Simulation summary

Compound	Space group	Functional	Remark	ΔH_mix relative to Y3Au5 (P-62m) and Lu3Au5 (P-62m) [meV atom⁻¹]
YLu2Au5	Amm2	r2SCAN meta-GGA	doubtful: the cell and its end members may not have kept one structure	1.758